Simulation summary

When the entrance-channel complex of the gas-phase ZrCl$_{3}$F + HF → ZrCl$_{2}$F$_{2}$ + HCl protolysis (singlet) is calculated with ωB97X-D3(BJ), the r_H–Cl (bond formed during the reaction) is 2.33 Å and the Mayer bond order of the new H–Cl bond made by the reaction is 0.06.
When an O atom (bonded to 1 In and 3 Ga; to 3 Ga without the defect; 2.56 Å from the defect) at interstitial H (charge -1; as a hydroxyl; nearest metals Ga at 2.5 Å, Ga at 2.6 Å, Ga at 2.6 Å, In at 2.8 Å and In at 2.8 Å) in amorphous oxide with a metal composition of In:Ga:Zn = 3:2:1 is calculated with DFT (r2SCAN) (remark: such values missed their lab check; a learned potential made the glass; it may ionize in a larger cell; metals trap two of the electrons, and in HSE06 such forms are almost never as stable as charge +1; includes a lasting rearrangement of the glass), the ¹⁷O C_Q is -3.34 MHz and the quadrupolar asymmetry parameter η$_{Q}$ is 0.80.
When the reaction HCN* → CN* + H* on Pt(111) is calculated with r²SCAN+rVV10//rev-vdW-DF2 (remark: the same calculation in rev-vdW-DF2 missed its lab check), the forward barrier E$_{a}$,fwd, referenced to the adsorbed reactant is 0.88 eV and the apparent activation barrier, referenced to the gas-phase reactant is -0.48 eV.
We ran DFT (r2SCAN) on a Zn atom (bonded to 4 O; 3.59 Å from the defect) at an O vacancy holding one H (charge +1; as H on metal; the missing O was bonded to 3 In; nearest metals In at 2.0 Å, In at 2.0 Å, In at 2.2 Å, Zn at 3.3 Å and In at 3.6 Å) in amorphous In-Zn oxide (In:Zn = 5:1) (remark: not checked against measurements; a learned potential made the glass; without the cell's charged background, about 0.2 eV higher per unit of positive charge; with the core hole its sign may differ) and found that its initial-state Zn 1s core-level binding energy shift relative to the Zn average in the defect-free film is 0.42 eV and its initial-state zinc 1s core-electron binding energy minus that of the same atom without the defect is 0.07 eV.
When the aqueous cleavage of the Si-Si bond of Si(NH$_{2}$)$_{3}$-SiH$_{3}$ (a cluster model of silicon-rich nitride) by HF$_{2}$⁻ (3 further explicit waters, etchant at 1 mol/L, associative path) is calculated with LC-ωPBE-D3(BJ)/SMD//B3LYP-D4 (remark: this method missed its lab check), the Gibbs free energy of the reactant complex relative to the separated reactants at 25 °C is 21.8 kJ/mol, the activation free energy from the separated reactants to the first transition state (Si–F bond formation) at 25 °C is 31.2 kJ/mol, the Gibbs free energy at 25 °C of adduct intermediate Int1 referenced to the infinitely separated reactants is -19.6 kJ/mol, the Gibbs energy of the Si–F bond-forming transition state (TS2) at 25 °C measured from the reactants at infinite separation is 47.5 kJ/mol, the second-intermediate free energy referenced to the free reactants (adduct, 25 °C) is 16.3 kJ/mol and the Gibbs energy of the third transition state relative to the separated reactants, Si-Si breaks, 25 °C is 52.2 kJ/mol.
When an ordered monolayer of the alcohol C10H5F17O (R-OH → RO* + H*, R = 1H,1H,2H,2H-perfluorodecyl, H* on a surface anion) on pristine (001) facet of monoclinic-phase HfO$_{2}$ (3.79 molecules per nm², 1 per cell) is calculated with rev-vdW-DF2 (remark: this kind of calculation missed its lab check; such changes were mostly too negative; the surface may rebuild to a lower form), the Φ$_{coated}$ − Φ$_{uncoated}$ (step in E$_{vac}$ at zero band bending) is 0.51 eV.
We ran HSE06+D3(BJ) on S_O near the a-HfO$_{2}$/monolayer MoS$_{2}$ interface (1.2 Å into the amorphous HfO2 from interface 1, at a site bonded to 3 Hf) (remark: one site in one model; a metastable level; includes a wider rearrangement of the stack; not converged with the cell's size; this method missed its lab check) and found that its +3/+2 trap level above the valence band edge of amorphous HfO$_{2}$ is 1.27 eV and its trap level (+3/+2) below E$_{C}$ of a-HfO$_{2}$ is 4.29 eV.
We ran rev-vdW-DF2 on solid Cu(C8H23Si3)(C11H20N2) (C8H23Si3 has SMILES CC[Si-]([Si](C)(C)C)[Si](C)(C)C, C11H20N2 has SMILES CC(C)(C)n1[c-][n+](C(C)(C)C)cc1) (molecular crystal, space group P-1, 2 formula units per primitive cell) (remark: this method missed its lab check on differences between like compounds; melting and decomposition are ignored; this method overstates metal-organics' vapor pressures, on average over tenfold; this functional's sublimation energies depend on the pseudopotentials) and found that its log10(p$_{vap}$/Pa) at 25 °C is -6.8, its log10(p$_{vap}$/Pa) at 125 °C is -0.3, its log10(p$_{vap}$/Pa) at 175 °C is 1.9, its log10(p$_{vap}$/Pa) at 225 °C is 3.6 and its temperature for a sublimation pressure of 1 Torr is 454 K.
When scission of surface-bound RhCl(PF3)2 into surface-bound RhCl(PF3) and PF3 on Rh(211) predosed with Cl to 5.6 atoms/nm² (1.78 nm² cell) is calculated with optB88-vdW//rev-vdW-DF2 (remark: the same calculation in rev-vdW-DF2 missed its lab check on clean surfaces' barriers; a bond is so stretched that an adsorbate may be little more than its pieces; an adsorbed state may be short-lived; it may split as it lands), the forward barrier E$_{a}$,fwd, referenced to the adsorbed reactant is 0.05 eV.
When the band of the Si-O stretch of O bonded to Mo and Si (mixed with the symmetric Mo-O stretch of O bonded to Mo; Mo-O stretch of O bonded to Mo and Si; one mode per cell) at the reacting site after the step O-SiMe3* + MoO2Cl2 → O-MoO2Cl* + SiMe3Cl (earlier: SiMe3(NMe2) binds at O-H and loses NMe2 as HNMe2) on α-cristobalite SiO2(101) with 4.9 single silanols per nm² (1.6 nm² cell) is calculated with DFT-PBEsol (remark: such values missed their lab check in r2SCAN+rVV10; the product may have lower forms), the ν̃_harm is 1038 1/cm.
We ran hybrid DFT (HSE06) on the NH-decorated oxygen vacancy close to the a-SiO$_{2}$/a-InGaZnO$_{4}$ interface in model 2 (1.3 Å into the amorphous InGaZnO4 from interface 2) (remark: one site in one model; the passivant doesn't stay bonded at the defect; the defect moves or rebonds away from this site; includes a wider rearrangement of the stack; an unsure charge correction; this method missed its lab check) and found that its +6/+5 trap level above the valence band edge of amorphous InGaZnO$_{4}$ is 1.47 eV.
When tetragonal (P42/nmc) HfO$_{2}$ co-doped with 6.25 at.% Sr and 12.5 at.% Nb (cation basis) (stress-free, one quasi-random Hf26Nb4Sr2O64 cell) is calculated with DFT-PBEsol (remark: the same calculation in r2SCAN+rVV10 missed its lab check; the tetragonal cell is distorted, and is tetragonal only on average), the energy relative to the polar orthorhombic Pca2_1 phase is 22.9 meV per formula unit.
When a C atom (bonded to 3 H and O) of intact adsorbed SiMe3(OMe) on surface-hydroxylated m-ZrO$_{2}$($\bar{1}$11) (4.5 OH_br/nm²) (coverage 0.75 per nm²) is calculated with r²SCAN ΔSCF on r²SCAN+rVV10 geometries (remark: not checked against measurements; a bond of the surface opens), the core-level C 1s binding-energy shift relative to C bonded to 3 H and O in gaseous SiMe3(OMe) is -0.97 eV, the initial-state part of the C 1s shift (relative to C bonded to 3 H and O in gaseous SiMe3(OMe)) is 0.32 eV and the final-state (screening) part of the C 1s shift (relative to C bonded to 3 H and O in gaseous SiMe3(OMe)) is -1.29 eV.
We ran hybrid DFT (HSE06) on the F–Mo complex (F$_{\mathrm{i}}$–Mo$_{\mathrm{In}}$) in cubic indium oxide (charge 0, spin 1, on the In site with 6 O at a mean 2.19 Å, about C1 symmetry, nucleus: O with 1 Mo at 1.96 Å and 2 In at 2.10 to 2.17 Å, 1.96 Å from the atom with the most spin) and found that its principal component of A(¹⁷O) with the smallest absolute value is 1.50 MHz, its ¹⁷O HFC principal value A$_{ii}$ (second largest in magnitude) is 2.69 MHz, its ¹⁷O principal hyperfine coupling constant (largest in magnitude) is -6.33 MHz and its core-polarization contribution to the ¹⁷O isotropic hyperfine coupling constant is 0.77 MHz.
When vacancy-assisted Ir migration in ditungsten carbide (P$\bar{3}$1m) (on W's site, paired with a vacancy of W) is calculated with DFT (r2SCAN) (remark: not checked against measurements; activation energies built on it missed their lab check), the energy barrier for migration parallel to [001] is 2.98 eV, the upper bound on the barrier to 3D long-range migration, E$_{m}$ is 3.26 eV and the peak energy of the highest impurity–vacancy exchange step, measured from the most strongly bound impurity–vacancy pair is 2.13 eV.
We ran DFT-PBEsol on the band of the bend of OH bonded to two Al and Ru (the 2nd highest in wavenumber of 3 such; one mode per cell) at the reacting site after the step O-H* + Ru(EtCp)2 → O-Ru(EtCp)* + EtCpH on (0001)-oriented α-Al$_{2}$O$_{3}$ with a hydroxylated surface (15.3 bridging OH sites/nm²) (1.4 nm² cell) (remark: such values missed their lab check in r2SCAN+rVV10; the product may have lower forms) and found that its ν̃_harm is 1022 1/cm.
When Ca substituting for Ni (Ca$_{\mathrm{Ni}}$) in nickel monoaluminide (Pm$\bar{3}$m) is calculated with PBEsol on r²SCAN geometries (remark: not checked against measurements; may not be converged with the cell's size), the defect formation energy of dissolved Ca, chemical potentials fixed by bulk Ca and bulk Ni is 3.92 eV.
When an O atom (bonded to 2 In and 1 Ga; 3.58 Å from the defect) at an O vacancy with one H 4.4 Å away (charge +1; as H on metal; the missing O was bonded to 1 In and 2 Ga; the metals nearest to the vacant site are Ga at 2.1 Å, Ga at 2.5 Å, In at 2.7 Å, In at 3.1 Å and Ga at 3.2 Å) in amorphous In-Ga oxide (In:Ga = 2:1) is calculated with DFT (r2SCAN) (remark: such values missed their lab check; a learned potential made the glass), the ¹⁷O C_Q is 4.11 MHz and the quadrupolar asymmetry parameter η$_{Q}$ is 0.29.
We ran binary-encounter-Bethe (BEB) theory on Hartree-Fock orbitals with an ωB97M-V threshold on gaseous AlH2Ph (name: dihydrido(phenyl)aluminium) (remark: this method missed its lab check) and found that its maximum total ionisation cross section by electron impact is 16.3 Å².
We ran DFT (r2SCAN) on an O atom (bonded to 2 In and 2 Zn at 1.92 to 2.24 Å) in amorphous InZnO_x (In/Zn = 1/2) (defect-free, quenched sample 4) (remark: such values missed their lab check; a learned potential made the glass) and found that its ¹⁷O C_Q is -1.97 MHz and its quadrupolar asymmetry parameter η$_{Q}$ is 0.68.
We ran r²SCAN+rVV10 on rescaled rev-vdW-DF2 geometries on substitutional Ti on one Si site 5.3 Å below the Si-terminated ZrSi$_{2}$(021) surface (axes c < a < b, Ti relaxes off the site) (remark: the same calculation in rev-vdW-DF2 missed its lab check on pure metals) and found that its ΔE$_{sub}$ (Ti from Ti(s), Si to Si(s)) is 1.95 eV.
When the Ta–N complex (Ta$_{\mathrm{Hf}}$–N$_{\mathrm{O}}$) in ordered Hf$_{0.5}$Zr$_{0.5}$O$_{2}$ (Pc) (polar orthorhombic phase, Hf and Zr in alternate (001) planes, charge -1, spin 1/2, on the O site with 2 Hf and 2 Zr at a mean 2.19 Å, about C1 symmetry, nucleus: O with 1 Hf at 2.13 Å, 2 Zr at 2.13 to 2.19 Å and 1 Ta at 2.24 Å, 2.24 Å from the atom with the most spin) is calculated with r²SCAN on HSE06 geometries, the e²qQ/h for ¹⁷O is 0.69 MHz and the Voronoi spin population of the atom is 0.044 electrons.
We ran RPBE//rev-vdW-DF2 on NH$_{3}$* dissociation to NH$_{2}$* + H* on CH$_{2}$CHCH$_{2}$/Ru(0001) with 2.9 CH$_{2}$CHCH$_{2}$ species/nm² (1.02 nm² cell) and found that its forward barrier E$_{a}$,fwd, referenced to the adsorbed reactant is 1.16 eV, its activation energy of the reverse reaction from the separately adsorbed products is 1.31 eV and its transition-state energy relative to that on the clean surface, both referenced to the gas phase is 0.40 eV.
We ran r²SCAN ΔSCF on r²SCAN+rVV10 geometries on a C atom (bonded to 3 H and N; one of 8 alike) of intact adsorbed Hf(NMe2)4 on AlN(10$\bar{1}$0) with 1 ML of NH$_{2}$ on Al and 1 ML of H on N (1 ML = one per top-layer atom of that element) (coverage 1.08 per nm²) (remark: not checked against measurements) and found that its carbon 1s core-electron binding-energy shift relative to C bonded to 3 H and N in gaseous Hf(NMe2)4, averaged over 8 such atoms is -1.42 eV, its ground-state (initial-state) contribution to the C 1s binding-energy shift relative to C bonded to 3 H and N in gaseous Hf(NMe2)4, averaged over 8 such atoms is -0.52 eV and its final-state part of the C 1s binding-energy shift vs. the mean of 8 C atoms bonded to 3 H and N in gas-phase Hf(NMe2)4 is -0.90 eV.
When Zn-Ti co-doped wurtzite AlN with 8.33% Zn and 8.33% Ti on the cation sites ((0001) film at +3% biaxial strain, one quasi-random Al40Zn4Ti4N48 cell, uniform polarization reversal through the layered hexagonal structure) is calculated with DFT (r2SCAN) (remark: not checked against measurements), the polarization reversal barrier is 169.9 meV per formula unit, the ΔE(reversed − initial), same dopant site occupancy is 2.9 meV per formula unit and the spontaneous polarization P$_{s}$ (half the switched charge along c) is 115.6 μC cm⁻².
When Sb substituting for Zn (Sb$_{\mathrm{Zn}}$) in zinc-blende ZnSe (F$\bar{4}$3m) (charge +1) is calculated with PBEsol (partly with r²SCAN force constants) + T-matrix (remark: not checked against measurements; the defect's scattering is probably a little low; a charged defect's resonance can depend on the cell's size; from a small supercell, whose images affect the defect strongly), the lowest-lying phonon scattering resonance frequency, phase-shift derived, sharp or broad is 1.1 THz.
We ran r²SCAN with half a core hole on an O atom (of a hydroxyl; neighbours Zn at 1.97 Å (which has 5 O), Zn at 2.03 Å (5 O), Zn at 2.10 Å (5 O); H at 0.969 Å; 0.97 Å from the defect) at interstitial H (charge +1; as a hydroxyl; nearest metals Zn at 2.4 Å, Zn at 2.5 Å, Zn at 2.6 Å, Zn at 2.6 Å and Zn at 2.7 Å) in amorphous InZnO_x (In/Zn = 1/5) (1 eV broadening, energy scale calibrated to ZnO's measured peak) (remark: such values missed their lab check; a learned potential made the glass; includes a lasting rearrangement of the glass) and found that its O K-edge absorption onset at a cross section of 0.25 Mb is 533.96 eV, its center of gravity of the O K-edge absorption from 528 to 548 eV is 540.33 eV and its photon energy at the only peak of the oxygen K-edge X-ray absorption spectrum is 539.0 eV.
We ran HSE06 on r²SCAN geometries on an H atom (neighbours Zn at 1.75 Å (which has 3 O), In at 2.12 Å (5 O), Zn at 2.15 Å (4 O); nearest O at 2.75 and 2.92 Å) at an O vacancy holding one H (charge -1; as H on metal; the missing O was bonded to 1 In and 3 Zn; nearest metals Zn at 2.0 Å, Zn at 2.2 Å, In at 2.2 Å, Zn at 2.4 Å and Zn at 3.2 Å) in amorphous oxide with a metal composition of In:Ga:Zn = 2:1:3 (remark: such values missed their lab check, which had only other elements; a learned potential made the glass; it may ionize in a larger cell; metals trap two of the electrons, and in HSE06 such forms are almost never as stable as charge +1) and found that its ²H C_Q is 0.035 MHz and its quadrupolar asymmetry parameter η$_{Q}$ is 0.71.
When the band of the antisymmetric N-C stretch of CH3 bonded to N (mixed with the rock of CH3 bonded to N; the higher in wavenumber of 2 such; one mode per cell) at the reacting site after the step SiMe3* → SiMe2* + Me* (earlier: SiMe3(NMe2) dissociates at its bond to NMe2) on pristine Al(111) slab (1.1 nm² cell) is calculated with DFT-PBEsol (remark: not checked against measurements; the product may have lower forms), the per-cell infrared absorption intensity for light polarized normal to the surface is 0.0 km/mol.
When gaseous Mn(OH)(hfac) (name: (hexafluoroacetylacetonato)(hydroxo)manganese) is calculated with ωB97M-V//ωB97X-D3(BJ) (remark: not checked against measurements), the vertical IE is 9.78 eV and the AIE is 8.71 eV.
We ran hybrid DFT (HSE06) on the vacancy–Be complex (Vac$_{\mathrm{B}}$–Be$_{\mathrm{B}}$) in boron nitride (F$\bar{4}$3m) (in its lowest form at each charge) (remark: the pair may not be bound; not checked against measurements) and found that its minimum principal component of the elastic dipole tensor, charge state -1, Fermi level at the valence band maximum (positive for expansion) is 7.8 eV, its second-largest principal value of the elastic dipole tensor P$_{ij}$ at q = -1 with the Fermi level at the valence band edge (positive sign for expansion) is 11.2 eV and its largest principal value of the elastic dipole tensor in charge state -1 with the Fermi level at the VBM (positive for lattice expansion) is 11.9 eV.
When the H$_{3}$O⁺-promoted hydrolysis of the Si–N bond of the Si3N4 model cluster Si(NH$_{2}$)$_{2}$(OH)-NHSiH$_{3}$ in water (4 further explicit waters, etchant at 1 mol/L, associative path) is calculated with ωB97M-V/SMD//B3LYP-D4 (remark: this method missed its lab check; in ωB97M-V/SMD it lies below a neighboring minimum, so is no barrier from that side), the TS2 free energy referenced to the free reactants (H-transfer step, T = 25 °C) is -15.3 kJ/mol and the free energy of the third transition state (2 hydrogen transfers) relative to the isolated reactants at 25 °C is -9.9 kJ/mol.